When Ag<sub>3</sub>PtRh<sub>3</sub>O<sub>8</sub> (C2/m, monoclinic) is calculated with r2SCAN shifted to the HSE06 gap, the theoretical energy difference ΔE (absorption onset minus band gap) is 0.18 eV, the optical absorption edge at 10 μm⁻¹ (direct transitions only) is 2.65 eV, the absorption coefficient at 589 nm from direct transitions is 0.00 per μm and the ideal solar cell efficiency for a 0.5 μm thick absorber with direct absorption only is 15.3 %.

We ran r2SCAN+rVV10 shifted to the HSE06 gap on BaInAsO (Pmc21) and found that its theoretical energy difference ΔE (absorption onset minus band gap) is 0.92 eV, its optical absorption edge at 10 μm⁻¹ (direct transitions only) is 2.57 eV, its absorption coefficient at 589 nm from direct transitions is 1.5 per μm and its ideal solar cell efficiency for a 0.5 μm thick absorber with direct absorption only is 14.2 %.

We ran r2SCAN+U shifted to the HSE06 gap on CuCrTaO<sub>6</sub> (P4<sub>2</sub>nm, tetragonal) and found that its theoretical energy difference ΔE (absorption onset minus band gap) is 0.11 eV, its optical absorption edge at 10 μm⁻¹ (direct transitions only) is 1.62 eV, its absorption coefficient at 589 nm from direct transitions is 29 per μm and its ideal solar cell efficiency for a 0.5 μm thick absorber with direct absorption only is 30.3 %.

When K2MoS4 (Pnma) is calculated with r2SCAN+rVV10 shifted to the HSE06 gap, the theoretical energy difference ΔE (absorption onset minus band gap) is 0.20 eV, the optical absorption edge at 10 μm⁻¹ (direct transitions only) is 2.56 eV, the absorption coefficient at 589 nm from direct transitions is 0.00 per μm and the ideal solar cell efficiency for a 0.5 μm thick absorber with direct absorption only is 15.5 %.

We ran r2SCAN+rVV10 shifted to the HSE06 gap on K<sub>2</sub>AgCeCl<sub>8</sub> (P-1, triclinic) and found that its theoretical energy difference ΔE (absorption onset minus band gap) is 0.02 eV, its optical absorption edge at 10 μm⁻¹ (direct transitions only) is 2.87 eV, its absorption coefficient at 589 nm from direct transitions is 1.4 per μm and its ideal solar cell efficiency for a 0.5 μm thick absorber with direct absorption only is 22.5 %.

When C10H8AgN3O2 (P2/c, #13) is calculated with r2SCAN+rVV10 shifted to the HSE06 gap, the theoretical energy difference ΔE (absorption onset minus band gap) is 1.08 eV, the optical absorption edge at 10 μm⁻¹ (direct transitions only) is 4.74 eV, the absorption coefficient at 589 nm from direct transitions is 0.00 per μm and the ideal solar cell efficiency for a 0.5 μm thick absorber with direct absorption only is 5.4 %.

We ran r2SCAN shifted to the HSE06 gap on CuScOS (P4/nmm) and found that its theoretical energy difference ΔE (absorption onset minus band gap) is 0.04 eV, its optical absorption edge at 10 μm⁻¹ (direct transitions only) is 3.14 eV, its absorption coefficient at 589 nm from direct transitions is 0.00 per μm and its ideal solar cell efficiency for a 0.5 μm thick absorber with direct absorption only is 8.6 %.

We ran r2SCAN shifted to the HSE06 gap on Rb<sub>2</sub>BrF<sub>6</sub> (C2/m, monoclinic) and found that its theoretical energy difference ΔE (absorption onset minus band gap) is 0.01 eV, its optical absorption edge at 10 μm⁻¹ (direct transitions only) is 2.35 eV, its absorption coefficient at 589 nm from direct transitions is 0.00 per μm and its ideal solar cell efficiency for a 0.5 μm thick absorber with direct absorption only is 3.6 %.